{"compound": "orthorhombic BeHgCdSe3 (beryllium mercury cadmium selenide)", "space_group": "No. 44", "method": "LMBJ", "direction-averaged hole mass mh (harmonic mean) [m₀]": 0.362}
{"compound": "orthorhombic Zr3B4 (zirconium boride)", "space_group": "No. 71", "method": "DFT (PBEsol)", "volume per atom [Å^3/atom]": 11.8}